Simulation summary

DFT (LDA) run on In₄GaAs₂Sb₃ [Cm], substitutional Al on the In site (Al_In) (site 3 of 4), 1/12 substitution (remark: doubtful: it includes the strain energy of another functional's geometry) finished: substitutional energy = -0.27 eV
DFT (LDA) run on Sc2Ge2Te5 [P-3m1], Sb substituting for Te (next to 6 Ge), 1 in 20 finished: substitutional energy = 0.54 eV
DFT-PBE run on Sn₂GeSi₃N₈ [Imm2], substitutional Ga on the Si site (Ga_Si) (4-fold site), 1/6 substitution finished: substitutional energy = 1.68 eV
DFT-PBE run on Na₂Ga₂Se₃ [C2/m], substitutional Cl on the Se site (Cl_Se) (site 1 of 2), 1/12 substitution finished: substitutional energy = 0.38 eV
DFT-PBEsol run on NbWMo₂S₈ [P1], substitutional As on the S site (As_S) (site 5 of 8), 1/24 substitution (remark: doubtful: it includes the strain energy of another functional's geometry) finished: substitutional energy = 2.04 eV
PET-OMat-S (machine-learned potential) run on CdIn₂Se₄ (cadmium indium selenide) [P4̄2m], substitutional Ag on the Cd site (Ag_Cd), 1/4 substitution finished: substitutional energy = 1.52 eV
DFT-PBEsol run on MgHgIn4S8 [F-43m], Zn substituting for Hg, 1 in 4 finished: substitutional energy = -1.03 eV
DFT-PBEsol run on TaCo₂ [Fd3̄m], substitutional Fe on the Co site (Fe_Co), 1/16 substitution finished: substitutional energy = 0.00 eV
revTPSS run on ZrTi₂VC₄ [Pmmm], substitutional Nb on the vanadium site (Nb_V), 1/4 substitution (remark: doubtful: it includes the strain energy of another functional's geometry) finished: substitutional energy = -0.55 eV
DFT-r2SCAN run on Ta₂O₂F₃ [C2/c], substitutional Nb on the Ta site (Nb_Ta), 1/8 substitution (remark: doubtful: it includes the strain energy of another functional's geometry) finished: substitutional energy = -0.40 eV
DFT-PBE run on BiMn₂SbO₆ [R3], substitutional Pt on the Mn site (Pt_Mn) (site 1 of 2), 1/6 substitution finished: substitutional energy = 3.94 eV
PET-OMat-S (machine-learned potential) run on Si₂SnGe [Pmm2], substitutional Al on the Si site (Al_Si) (next to 4 Sn), 1/12 substitution finished: substitutional energy = 0.30 eV